- zero-bias junction of FE Hf0.5Zr0.5O2(001) (Pca2_1) with Ta-terminated TaN(111) on both sides, ordered-alloy film 8 cation planes thick, rock-salt TaN strained to match it, abrupt single-domain model, polarization from the cubic fluorite reference, 1/2 fewer O per outermost cation at the top interface, P pointing away from the top interface: LDA on r2SCAN+rVV10 geometries (remark: not checked against measurements; an electrode reconstructed; an electrode reconstructed in the reference capacitor; includes any change in the interface's reconstruction) formation energy of the O-deficient interface from the stoichiometric one, referenced to O2 at 0 K without correction 5.38 eV per O removed